{"formula": "β-phase Si3N4 (0001) surface functionalized with NH2 at 6.0 groups/nm² and NH at 6.0 groups/nm²", "case": "etch step (*N)SiF3 + SF4(g) → *N(SF3) + SiF4(g) (SF4 breaking the last Si-N back bond; once the site has reacted with 2 HF; the site also has a dative bond), computational cell spanning 1.50 nm² in the surface plane", "xc": "HSE06-D3(BJ)//r²SCAN+rVV10", "remark": "not checked against measurements; a better way to the gas may need less; other bonds change too; the reference surface relaxed to a lower form", "desorption energy E_des of the volatile product [eV]": 0.31}